Calculated properties

- reaction Ru(EtCp)(dmpd)* + H* → Ru(EtCp)* + Hdmpd* on Ru(10-15), Hdmpd: 2,4-dimethyl-1,3-pentadiene, dmpd: 2,4-dimethylpentadienyl: harmonic transition-state theory on rev-vdW-DF2 (remark: this method missed its lab check on barriers; the barrier may be far too high, as the path may not begin at the reactant's lowest pose; only an estimate, as no saddle converged) lg(k_f/s⁻¹) at 200 °C, site-normalised, unit coverages -4.5, lg(k_f/s⁻¹) at 300 °C, site-normalised, unit coverages -1.4, lg(k_f/s⁻¹) at 400 °C, site-normalised, unit coverages 0.7, log10 of the reverse reaction rate per site in s⁻¹ at unit coverages and 300 °C -16.3
- dissociation of adsorbed NHNH into 2 adsorbed NH on Mo(110): harmonic transition-state theory on r2SCAN+rVV10//rev-vdW-DF2 (remark: the same calculation in rev-vdW-DF2 missed its lab check on barriers) log10 of the forward rate coefficient in s⁻¹ at 200 °C 11.3, log10 of the forward rate coefficient in s⁻¹ at 300 °C 11.7, log10 of the forward rate coefficient in s⁻¹ at 400 °C 12.0, log10 of the reverse reaction rate per site in s⁻¹ at unit coverages and 300 °C -12.0, log10 of the reactive uptake coefficient per gas-surface collision at T = 300 °C 0.0